## interstitial O2 in low-density a-InGaZnO4 (4.75 g/cm³), void-adjacent site where it sits as triplet O2 in charge state 0, neither O bonded to a metal
HSE06 results
remark: a learned potential made the glass; not checked against measurements, and a related check on crystals missed; one site in one model
transition level below conduction band (0/-1): 0.36 eV